La₄Sb₃As (Pm3̄m, no. 221)
functional: PET-OMAD-S (machine-learned potential)
largest normal-mode wavenumber at the simulation cell's Brillouin-zone center: 117.2 cm-1
mixing energy relative to LaSb and LaAs in the Fm3̄m structure: 33.10 meV per atom

CsLiZnS₂ (I4̄m2, no. 119)
functional: DFT (PBEsol)
largest normal-mode wavenumber at the simulation cell's Brillouin-zone center: 434.5 cm-1